Compound  Symmetry  Functional  Result
ZrCu2Be2Si  Cmmm  DFT (r2SCAN)  E_f -0.35 eV atom⁻¹
NaInI4  I-4  DFT (PBE)  magnetic moment 0.00 μB/atom
orthorhombic CsF7KV  Pmmn  r2SCAN+U  cell volume per atom 17.2 Å³/atom
tetragonal CaMgP4Sn2  I-4  r2SCANh  calculated electronic band gap 2.10 eV